Calculated properties

| Compound | Space group | System | Theory | Remark | Result |
|---|---|---|---|---|---|
| tetragonal LaTiPO | P4/nmm, #129 | Se-on-P substitution (Se_P), 1 of 8 replaced | HSEsol | - | DOS near E_F (about ±0.4 eV) 0.298 states/eV per atom |
| tetragonal WCoPt₂(100) surface | I4/mmm, #139 | thickness t = 3.8 Å | BEEF-vdW | - | calculated band-gap energy 0.00 eV |
| NbGaF6 | - | (001) film, about 13 Å thick (on the ordered crystal's own axes), with Br for the outermost F | GGA-PBEsol | - | ionization potential (IP) 7.19 eV |
| tetragonal MgBeZn₂O₄ | I-42m, #121 | - | SevenNet-l3i5 (machine-learned potential) | without LO-TO splitting | highest phonon wavenumber at q = 0 (without LO–TO splitting) 637 1/cm |